| formula | case | method | remark | only thermodynamically stable charge state [e] |
|---|---|---|---|---|
| rhombohedral lanthanum aluminum oxide | fluorine-silicon pair (F_O–Si_Al) | hybrid DFT (HSE06) | shallow levels aren't counted | 2 |